Calculated properties

transition-state theory on HSE06-D3(BJ)//r2SCAN+rVV10 predicts that the reaction O-H* + Hf(NMe2)4 → O-Hf(NMe2)3* + HNMe2 (Hf(NMe2)4 = tetrakis(dimethylamido)hafnium) at a full inhibitor layer of butanoic acid (bound by nPrCOOH + OH* → C4H7O2* + H2O; 3.4 per nm²), less one molecule per cell, on amorphous SiO2 with 4.1 OH per nm² (1.45 nm² cell, gas at 10 Pa) (remark: not checked against measurements; from a constrained structure, not a true saddle; one patch of a glass that a learned potential made; the slab has a lower form; the true top may be higher; with estimated vibrations) has a log10 of the net rate per site in s⁻¹, ignoring competing reactions (150 °C) of 1.7, a log10 of the net rate per site in s⁻¹, ignoring competing reactions (250 °C) of 0.3 and a log10 of the net rate per site in s⁻¹, ignoring competing reactions (350 °C) of -0.5. transition-state theory on ωB97M-V//r2SCAN+rVV10 predicts that the reaction OH* + EtOH → OEt* + H2O (EtOH = ethanol) on amorphous TiO2 surface bearing 4.1 OH groups per nm² (supercell area 1.46 nm², p_gas = 10 Pa) (remark: r2SCAN+rVV10 missed its lab check on sticking probabilities; a lower path may exist; one patch of a glass that a learned potential made; the saddle may be that of another motion) has a log10 of the net rate per site in s⁻¹, ignoring competing reactions (150 °C) of 1.3, a log10 of the net rate per site in s⁻¹, ignoring competing reactions (250 °C) of 1.9, a log10 of the net rate per site in s⁻¹, ignoring competing reactions (350 °C) of 2.2 and a log10 of the net rate per site in s⁻¹, ignoring competing reactions (450 °C) of 2.3. transition-state theory on optB88-vdW//r2SCAN+rVV10 predicts that the reaction [C4H10O3P]H* + Hf(NMe2)4 → [C4H10O3P]Hf(NMe2)3* + HNMe2 (Hf(NMe2)4 = tetrakis(dimethylamido)hafnium) at a full inhibitor layer of butylphosphonic acid (bound by BuPO3H2 → PC4H10O3* + ½ H2; 5.7 per nm²), less one molecule per cell, on clean Ru(0001) surface (supercell area 1.57 nm², p_gas = 10 Pa) (remark: not checked against measurements; a chelated product may be lower; a lower path may exist; a product has no bond to the surface, and might desorb; an inhibitor lifts off the surface, over an unknown barrier; from a constrained structure, not a true saddle; the reference layer relaxed to a lower form; the separated products may be too high; with estimated vibrations) has a log10 of the net rate per site in s⁻¹, ignoring competing reactions (150 °C) of -6.3, a log10 of the net rate per site in s⁻¹, ignoring competing reactions (250 °C) of -6.4 and a log10 of the net rate per site in s⁻¹, ignoring competing reactions (350 °C) of -6.4. transition-state theory on HSE06-D3(BJ)//r2SCAN+rVV10 predicts that the reaction OH* + Hacac → acac* + H2O (Hacac = acetylacetone (enol)) on Cu2O(100) with 5.6×10¹⁴ cm⁻² bridging OH (copper native oxide model) (supercell area 1.43 nm², p_gas = 10 Pa) (remark: r2SCAN+rVV10 missed its lab check on sticking probabilities) has a log10 of the net rate per site in s⁻¹, ignoring competing reactions (150 °C) of -2.9, a log10 of the net rate per site in s⁻¹, ignoring competing reactions (250 °C) of -2.5, a log10 of the net rate per site in s⁻¹, ignoring competing reactions (350 °C) of -2.1 and a log10 of the net rate per site in s⁻¹, ignoring competing reactions (450 °C) of -1.9. transition-state theory on optB88-vdW//r2SCAN+rVV10 gives the reaction Mo(CO)6 → Mo(CO)5* + CO on a-Si3N4 with 4.3 F/nm² and 4.3 NH/nm² (supercell area 1.16 nm², p_gas = 10 Pa) (remark: r2SCAN+rVV10 missed its lab check on sticking probabilities; its edge-sharing tetrahedra may be unusually reactive; one patch of a glass that a learned potential made; the slab has a lower form) a log10 of the net rate per site in s⁻¹, ignoring competing reactions (150 °C) of -8.1, a log10 of the net rate per site in s⁻¹, ignoring competing reactions (250 °C) of -6.5, a log10 of the net rate per site in s⁻¹, ignoring competing reactions (350 °C) of -5.4 and a log10 of the net rate per site in s⁻¹, ignoring competing reactions (450 °C) of -4.6. transition-state theory on HSE06-D3(BJ)//r2SCAN+rVV10 gives the reaction [C6H6N]* + Ru(EtCp)2 → EtCp* + [C6H6N]Ru(EtCp) (Ru(EtCp)2 = bis(ethylcyclopentadienyl)ruthenium) at a full inhibitor layer of aniline (bound by aniline + OH* → C6H6N* + H2O; 4.2 per nm²) on amorphous HfO2 with 6.7 OH per nm² (1.19 nm² cell, gas at 10 Pa) (remark: not checked against measurements; from a constrained structure, not a true saddle; one patch of a glass that a learned potential made; the final products' energy is unknown; with estimated vibrations) a log10 of the net rate per site in s⁻¹, ignoring competing reactions (150 °C) of -64.9, a log10 of the net rate per site in s⁻¹, ignoring competing reactions (250 °C) of -52.9 and a log10 of the net rate per site in s⁻¹, ignoring competing reactions (350 °C) of -44.7. transition-state theory on rev-vdW-DF2//r2SCAN+rVV10 predicts that the reaction Mo(NtBu)2(NMe2)2 → C12H29MoN4* + H* (by C-H scission; Mo(NtBu)2(NMe2)2 = bis(tert-butylimido)bis(dimethylamido)molybdenum) on clean Pt(111) surface (supercell area 1.07 nm², p_gas = 10 Pa) (remark: this method missed its lab check on sticking probabilities; its electronic state is in doubt; with estimated vibrations) has a log10 of the net rate per site in s⁻¹, ignoring competing reactions (150 °C) of 4.1, a log10 of the net rate per site in s⁻¹, ignoring competing reactions (250 °C) of 4.1, a log10 of the net rate per site in s⁻¹, ignoring competing reactions (350 °C) of 4.1 and a log10 of the net rate per site in s⁻¹, ignoring competing reactions (450 °C) of 4.0. transition-state theory on optB88-vdW//r2SCAN+rVV10 predicts that the reaction Hf(NMe2)4 → C8H23HfN4* + H* (by C-H scission; Hf(NMe2)4 = tetrakis(dimethylamido)hafnium) at a full inhibitor layer of (dimethylamino)trimethylsilane (bound by SiMe3(NMe2) → SiC5H14N* + ½ H2; 2.0 per nm²) on clean Co(0001) surface (supercell area 1.47 nm², p_gas = 10 Pa) (remark: not checked against measurements; an unconfirmed saddle; assumes that the H is carried off; the inhibitors move aside, over an unknown barrier; with estimated vibrations) has a log10 of the net rate per site in s⁻¹, ignoring competing reactions (150 °C) of -5.6, a log10 of the net rate per site in s⁻¹, ignoring competing reactions (250 °C) of -5.6 and a log10 of the net rate per site in s⁻¹, ignoring competing reactions (350 °C) of -5.5. transition-state theory on r2SCAN+rVV10 predicts that the reaction Ru(EtCp)2 → Ru(EtCp)* + EtCp* (Ru(EtCp)2 = bis(ethylcyclopentadienyl)ruthenium) at a full inhibitor layer of hexanethiol (bound by HexSH → C6H13S* + ½ H2; 6.1 per nm²), less one molecule per cell, on clean Cu(111) surface (supercell area 1.48 nm², p_gas = 10 Pa) (remark: not checked against measurements; from a constrained structure, not a true saddle; the final products' energy is unknown; the inhibitors move aside, over an unknown barrier; with estimated vibrations) has a log10 of the net rate per site in s⁻¹, ignoring competing reactions (150 °C) of -65.3, a log10 of the net rate per site in s⁻¹, ignoring competing reactions (250 °C) of -52.9 and a log10 of the net rate per site in s⁻¹, ignoring competing reactions (350 °C) of -44.5. transition-state theory on r2SCAN+rVV10 gives the reaction SiH(NMe2)3 → Si(NMe2)3* + H* (SiH(NMe2)3 = tris(dimethylamino)silane) at a full inhibitor layer of (dimethylamino)trimethylsilane (bound by SiMe3(NMe2) → SiC5H14N* + ½ H2; 2.0 per nm²) on clean W(110) surface (supercell area 1.48 nm², p_gas = 10 Pa) (remark: not checked against measurements; a product has no bond to the surface, and might desorb; from a constrained structure, not a true saddle; other bonds change too; with estimated vibrations) a log10 of the net rate per site in s⁻¹, ignoring competing reactions (150 °C) of -16.1, a log10 of the net rate per site in s⁻¹, ignoring competing reactions (250 °C) of -13.8 and a log10 of the net rate per site in s⁻¹, ignoring competing reactions (350 °C) of -12.2. transition-state theory on optB88-vdW//r2SCAN+rVV10 predicts that the reaction [C4H10O3P]* + Mo(cht)(CO)3 → [C4H10O3P]Mo(cht)(CO)2* + CO (Mo(cht)(CO)3 = tricarbonyl(cycloheptatriene)molybdenum) at a full inhibitor layer of butylphosphonic acid (bound by BuPO3H2 → PC4H10O3* + ½ H2; 5.9 per nm²), less one molecule per cell, on bare Mo(110) (1.54 nm² cell, gas at 10 Pa) (remark: not checked against measurements; a structure isn't fully relaxed; from a constrained structure, not a true saddle; the final products' energy is unknown; the reference layer relaxed to a lower form; with estimated vibrations) has a log10 of the net rate per site in s⁻¹, ignoring competing reactions (150 °C) of -52.3, a log10 of the net rate per site in s⁻¹, ignoring competing reactions (250 °C) of -43.1 and a log10 of the net rate per site in s⁻¹, ignoring competing reactions (350 °C) of -36.9. transition-state theory on rev-vdW-DF2//r2SCAN+rVV10 gives the reaction Ru(tmm)(CO)3 → Ru(tmm)(CO)2* + CO (Ru(tmm)(CO)3 = tricarbonyl(trimethylenemethane)ruthenium) at a full inhibitor layer of acetylacetone (enol) (bound by Hacac + OH* → C5H7O2* + H2O; 2.8 per nm²) on (0001) surface of wurtzite CoO bearing 5.7 bridging OH groups per square nanometre, representing cobalt native oxide (supercell area 1.40 nm², p_gas = 10 Pa) (remark: not checked against measurements; a higher saddle may lie on the way; this method nearly closes the oxide's gap; with estimated vibrations) a log10 of the net rate per site in s⁻¹, ignoring competing reactions (150 °C) of -28.0, a log10 of the net rate per site in s⁻¹, ignoring competing reactions (250 °C) of -22.8 and a log10 of the net rate per site in s⁻¹, ignoring competing reactions (350 °C) of -19.2. transition-state theory on rev-vdW-DF2//r2SCAN+rVV10 gives the reaction [C4H7O]* + Ru(EtCp)(dmpd) → dmpd* + [C4H7O]Ru(EtCp)* (Ru(EtCp)(dmpd) = (2,4-dimethylpentadienyl)(ethylcyclopentadienyl)ruthenium) at a full inhibitor layer of butanal (bound by butanal → C4H7O* + ½ H2; 5.6 per nm²) on bare TiN(100) surface (supercell area 1.78 nm², p_gas = 10 Pa) (remark: not checked against measurements; from a constrained structure, not a true saddle; the final products' energy is unknown; with estimated vibrations) a log10 of the net rate per site in s⁻¹, ignoring competing reactions (150 °C) of -72.8, a log10 of the net rate per site in s⁻¹, ignoring competing reactions (250 °C) of -59.2 and a log10 of the net rate per site in s⁻¹, ignoring competing reactions (350 °C) of -49.9. transition-state theory on HSE06-D3(BJ)//r2SCAN+rVV10 gives the reaction O-H* + MoO2Cl2 → O-MoO2Cl* + HCl at a full inhibitor layer of (dimethylamino)trimethylsilane (bound by SiMe3(NMe2) + H* → SiC3H9* + C2H7N; 2.5 per nm²), less one molecule per cell, on amorphous Si2N2O (1.7 NH2/nm², 3.4 OH/nm², 3.4 NH/nm²) (supercell area 1.18 nm², p_gas = 10 Pa) (remark: not checked against measurements; its edge-sharing tetrahedra may be unusually reactive; one patch of a glass that a learned potential made; the slab has a lower form; with estimated vibrations) a log10 of the net rate per site in s⁻¹, ignoring competing reactions (250 °C) of 4.2, a log10 of the net rate per site in s⁻¹, ignoring competing reactions (400 °C) of 3.7 and a log10 of the net rate per site in s⁻¹, ignoring competing reactions (550 °C) of 2.8. transition-state theory on HSE06-D3(BJ)//r2SCAN+rVV10 gives the reaction BuPO3H2 → O2P(OH)Bu* + H* (by O-H scission, opening one of the surface's Si-Si bonds; BuPO3H2 = butylphosphonic acid) on Si(100)-2×1:H, with a single H on every dimer atom (supercell area 1.18 nm², p_gas = 10 Pa) (remark: r2SCAN+rVV10 missed its lab check on sticking probabilities; a lower path may exist; the product can fall back, so it assumes a further step that takes 1 s; with estimated vibrations) a log10 of the net rate per site in s⁻¹, ignoring competing reactions (150 °C) of -6.2, a log10 of the net rate per site in s⁻¹, ignoring competing reactions (250 °C) of -5.6, a log10 of the net rate per site in s⁻¹, ignoring competing reactions (350 °C) of -6.5 and a log10 of the net rate per site in s⁻¹, ignoring competing reactions (450 °C) of -7.7. transition-state theory on r2SCAN+rVV10 gives the reaction C6H6O3P* + H* → C6H6 + HO3P* at a full inhibitor layer of phenylphosphonic acid (bound by PhPO3H2 + OH* → PC6H6O3* + H2O; 3.6 per nm²) on amorphous Al2O3 surface bearing 7.2 OH groups per nm² (1.11 nm² supercell) (remark: this method missed its lab check on layers' densities and losses; a higher saddle may lie on the way; one patch of a glass that a learned potential made; the loss may only thin the layer; the slab has a lower form) a log10 of the net rate per site in s⁻¹, ignoring competing reactions (150 °C) of -18.1, a log10 of the net rate per site in s⁻¹, ignoring competing reactions (250 °C) of -12.2, a log10 of the net rate per site in s⁻¹, ignoring competing reactions (350 °C) of -8.1 and a log10 of the net rate per site in s⁻¹, ignoring competing reactions (450 °C) of -5.2. transition-state theory on rev-vdW-DF2//r2SCAN+rVV10 predicts that the reaction N-H* + Hf(MeCp)2Me(OMe) → N-Hf(MeCp)2(OMe)* + CH4 (Hf(MeCp)2Me(OMe) = methoxo(methyl)bis(methylcyclopentadienyl)hafnium) on AlN(0001) fully covered by NH2 and NH3 in a 3:1 ratio, one per top Al site (supercell area 1.00 nm², p_gas = 10 Pa) (remark: this method missed its lab check on sticking probabilities; an approximate top, which may be no true saddle; the polar slab has an unscreened field; the saddle may be that of another motion) has a log10 of the net rate per site in s⁻¹, ignoring competing reactions (150 °C) of -19.3, a log10 of the net rate per site in s⁻¹, ignoring competing reactions (250 °C) of -16.1, a log10 of the net rate per site in s⁻¹, ignoring competing reactions (350 °C) of -14.0 and a log10 of the net rate per site in s⁻¹, ignoring competing reactions (450 °C) of -12.4. transition-state theory on ωB97M-V//r2SCAN+rVV10 gives the reaction O-H* + Ru(tmm)(CO)3 → O-Ru(CO)3(tmm·H)* (Ru(tmm)(CO)3 = tricarbonyl(trimethylenemethane)ruthenium) at a full inhibitor layer of trimethoxy(propyl)silane (bound by Si(nPr)(OMe)3 + H* → SiC5H13O2* + CH4O; 1.6 per nm²) on amorphous Ta2O5 surface bearing 4.7 OH groups per nm² (supercell area 1.27 nm², p_gas = 10 Pa) (remark: not checked against measurements; a higher saddle may lie on the way; an unconfirmed saddle; one patch of a glass that a learned potential made; the product can fall back, so it assumes a further step that takes 1 s; the slab has a lower form; with estimated vibrations) a log10 of the net rate per site in s⁻¹, ignoring competing reactions (150 °C) of -9.8, a log10 of the net rate per site in s⁻¹, ignoring competing reactions (250 °C) of -8.1 and a log10 of the net rate per site in s⁻¹, ignoring competing reactions (350 °C) of -8.3. transition-state theory on rev-vdW-DF2//r2SCAN+rVV10 gives the reaction aniline → NHPh* + H* (by N-H scission, with further changes of bonds) on bare C54-TiSi2(001) (1.57 nm² cell, gas at 10 Pa) (remark: this method missed its lab check on sticking probabilities; assumes that the H is carried off; includes a rearrangement of the surface; other bonds change too; the slab has a lower form) a log10 of the net rate per site in s⁻¹, ignoring competing reactions (150 °C) of 3.2, a log10 of the net rate per site in s⁻¹, ignoring competing reactions (250 °C) of 4.2, a log10 of the net rate per site in s⁻¹, ignoring competing reactions (350 °C) of 4.0 and a log10 of the net rate per site in s⁻¹, ignoring competing reactions (450 °C) of 3.5.